In-Ga-O in the amorphous phase (In:Ga at. ratio 1:5), Ga atom (bonded to 4 O; 3.79 Å from the defect) at an O vacancy (charge +2; the missing O was bonded to 3 Ga; nearest metals Ga at 1.8 Å, Ga at 2.0 Å, Ga at 2.3 Å, Ga at 2.5 Å and Ga at 3.2 Å) by r²SCAN (remark: such values missed their lab check; a learned potential made the glass; includes a lasting rearrangement of the glass) → C_Q (e²qQ/h) of ⁷¹Ga 14.7 MHz, quadrupolar asymmetry parameter ηQ 0.75